DFT results

- InPd$_{5}$As (001) surface in P4/mmm, terminated by a half-occupied layer of As, with 2 Pd beneath: r²SCAN work function Φ 5.17 eV
- Ti7NbN8 in Fm-3m, (110) surface, ending in half a plane of Ti4N4 over Ti3NbN4: r²SCAN work function Φ 3.61 eV
- Ga$_{2}$Co$_{3}$Fe (0001) surface in P$\bar{3}$m1, terminated by a half-occupied layer of Ga, with Co and Ga beneath: r²SCAN work function Φ 4.56 eV
- InNi$_{2}$Tm$_{4}$Ge$_{4}$ (100) surface in C2/m, Ge-terminated, with Tm beneath: r²SCAN work function Φ 4.10 eV
- Bi4InS7 in Cm, (010) surface, ending in Bi4InS7 over Bi4InS7: r²SCAN+rVV10 work function Φ 4.37 eV
- AlCu$_{2}$S$_{3}$ (031) surface in Imm2, terminated by 3 S, with Cu$_{2}$Al beneath: r²SCAN work function Φ 6.48 eV
- Sn$_{3}$Eu (111) surface in Pm$\bar{3}$m, Sn3Eu-terminated, with Sn3Eu beneath: r²SCAN work function Φ 3.69 eV
- MnTa$_{5}$ (100) surface in P4/mmm, Ta$_{2}$Mn-terminated, with 3 Ta beneath: r²SCAN work function Φ 3.76 eV